First-principles data

When LaLuO<sub>2</sub>(11-20) surface (R-3m) (d<sub>slab</sub> = 5.1 Å) is calculated with DFT-HSE06 (remark: doubtful: it includes the strain energy of another functional's geometry), the surface formation energy is 1.4 J m-2.
We ran DFT (LDA) on PtCuSb(001) surface (Cmce) (d<sub>slab</sub> = 6.4 Å) (remark: doubtful: it includes the strain energy of another functional's geometry) and found that its surface formation energy is 1.8 J m-2.
When BiHgBaRb(110) surface (F-43m) (d<sub>slab</sub> = 5.9 Å) is calculated with DFT-r2SCAN, the surface formation energy is 0.3 J m-2.
When FeYSi(100) surface (P4/nmm) (d<sub>slab</sub> = 6.0 Å) is calculated with DFT-PBEsol, the surface formation energy is 1.9 J m-2.
We ran MACE-MPA-0 (machine-learned potential) on CoNbHfSi<sub>2</sub>(010) surface (C2/m) (d<sub>slab</sub> = 5.7 Å) and found that its surface formation energy is 2.3 J m-2.
When Sn<sub>2</sub>GaLa<sub>6</sub>(10-10) surface (P-62m) (d<sub>slab</sub> = 21.2 Å) is calculated with DFT-r2SCAN, the surface formation energy is 0.9 J m-2.
When Al<sub>2</sub>NiPd<sub>3</sub>Zr<sub>2</sub>(11-20) surface (P3m1) (d<sub>slab</sub> = 8.4 Å) is calculated with DFT-HSE06 (remark: doubtful: it includes the strain energy of another functional's geometry), the surface formation energy is 1.9 J m-2.
When the (010) surface of GaAlAsSb (Cm) (8.0 Å film) is calculated with DFT-PBEsol, the surface formation energy is 0.6 J m-2.